{"formula": "La2Pt4InSi3", "sg": "C222", "case": "Ge substituting for Si (4-fold site), 1 in 9", "xc": "TM", "remark": "doubtful: it includes the strain energy of another functional's geometry", "substitution energy [eV]": 0.00}
{"formula": "CaF2-type platinum dialuminide", "case": "substitutional vanadium on the platinum site, substituted fraction x = 1/8", "xc": "SCAN", "remark": "doubtful: it includes the strain energy of another functional's geometry", "substitution energy [eV]": 5.35}
{"formula": "copper nitride (Cu₃N)", "sg": "Pm3̄m", "case": "substitutional rhodium on the copper site, substituted fraction x = 1/24", "xc": "DFT-r2SCAN", "substitution energy [eV]": 1.16}
{"formula": "In3Ga3P2Sb4", "sg": "Cm", "case": "Al substituting for In (site 3 of 3), 1 in 9", "xc": "DFT-PBEsol", "substitution energy [eV]": -0.44}
{"formula": "ThPbI6", "sg": "P-31c", "case": "Cl substituting for I, 1 in 24", "xc": "DFT-r2SCAN", "substitution energy [eV]": -0.91}
{"formula": "chalcopyrite AgInS2", "sg": "I-42d", "case": "Ti substituting for Ag, 1 in 8", "xc": "DFT-PBEsol", "substitution energy [eV]": -0.30}
{"formula": "NiAs-type titanium monoselenide", "case": "substitutional tin on the titanium site, substituted fraction x = 1/18", "xc": "PET-OMat-S (machine-learned potential)", "substitution energy [eV]": 3.45}
{"formula": "Sr₂GeSe₄", "sg": "Ama2", "case": "substitutional bismuth on the selenium site (3-fold site), substituted fraction x = 1/16", "xc": "DFT (LDA)", "remark": "doubtful: it includes the strain energy of another functional's geometry", "substitution energy [eV]": 2.34}
{"formula": "ScSCl", "sg": "Pmmn", "case": "substitutional tin on the scandium site, substituted fraction x = 1/8", "xc": "vdW-DF-cx", "remark": "doubtful: it includes the strain energy of another functional's geometry", "substitution energy [eV]": 4.97}
{"formula": "RuYKH₆", "sg": "F4̄3m", "case": "substitutional strontium on the potassium site, substituted fraction x = 1/8", "xc": "DFT-r2SCAN", "substitution energy [eV]": -1.08}
{"formula": "magnesium cyanamide (MgCN₂)", "sg": "R3̄m", "case": "substitutional tin on the magnesium site, substituted fraction x = 1/8", "xc": "DFT-PBEsol", "substitution energy [eV]": 4.15}
{"formula": "Mn₂LaSiN", "sg": "Cmcm", "case": "substitutional iron on the manganese site, substituted fraction x = 1/12", "xc": "DFT-PBEsol", "remark": "not the ground state", "substitution energy [eV]": 0.00}
{"formula": "r-Al₂Ti", "case": "substitutional antimony on the aluminum site (next to 8 Al and 4 Ti), substituted fraction x = 1/16", "xc": "DFT-r2SCAN", "substitution energy [eV]": 1.33}
{"formula": "majindeite (Mo₃Mg₂O₈)", "case": "substitutional cadmium on the molybdenum site, substituted fraction x = 1/6", "xc": "DFT-HSE06", "remark": "doubtful: this method may have relaxed the cell to another structure than the given one", "substitution energy [eV]": 3.50}
{"formula": "B1 yttrium phosphide", "case": "substitutional sulfur on the phosphorus site, substituted fraction x = 1/16", "xc": "LAK", "remark": "doubtful: it includes the strain energy of another functional's geometry", "substitution energy [eV]": -1.66}
{"formula": "ordered Sn₀.₈₇₅Ge₀.₁₂₅O", "sg": "P4mm", "case": "substitutional aluminum on the tin site (site 3 of 5), substituted fraction x = 1/14", "xc": "PET-OMAD-S (machine-learned potential)", "remark": "doubtful: it includes the strain energy of another functional's geometry", "substitution energy [eV]": -1.32}